Simulation summary

1. amorphous SiO2 with 4.1 OH per nm², band of the antisymmetric N-C stretch of CH3 bonded to N (mixed with the antisymmetric Si-O stretch of O bonded to two Si; the lower in wavenumber of 2 such; one mode per cell) at the reacting site after the step O-H* + SiMe2(NMe2)2 → O-SiMe(NMe2)2* + CH4, 1.5 nm² cell: rev-vdW-DF2 (remark: such values missed their lab check in r2SCAN+rVV10; one small patch, and a learned potential made the glass; the product may have lower forms) harmonic wavenumber 1105 1/cm